Computed values

[SevenNet-0 (machine-learned potential)] Al2CrTi3C2 (space group P3m1, No. 156): elastic constant C44 = 57.91 GPa, Poisson's ratio (Hill average) = 0.324, longitudinal speed of sound in a polycrystal = 7.338 km/s, transverse speed of sound in a polycrystal = 3.742 km/s, elastic Debye temperature = 528.3 K